We ran PET-OMat-S (machine-learned potential) on NbMoTi2O8 [C222] (-1.5% biaxial strain in the (001) plane) and found that its E(ε) − E(0) is 3.055 meV per atom and its mean in-plane stress σ∥ (positive = tensile) is -2.454 GPa. We ran HSE06+D3(BJ) on VSn4Te10 [P-3m1] (-2% uniaxial strain along [11-20]) and found that its theoretical band gap is 0.00 eV.